Q: What does r²SCAN give for Sc2B3C2 (space group Cmmm)?
A: The ρph(300 K) along the most conductive axis is 18.30 uOhm cm.